We ran PBEsol on beta-trisilicon tetranitride [P63/m, #176] (starting from the P63 structure) and found that its energy relative to the I-43d structure is -84.00 meV/atom. We ran optB86b-vdW on γ-trigermanium tetranitride [Fd-3m, #227] (remark: doubtful: it includes the strain energy of another functional's geometry) and found that its energy relative to the I-43d structure is 14.44 meV/atom.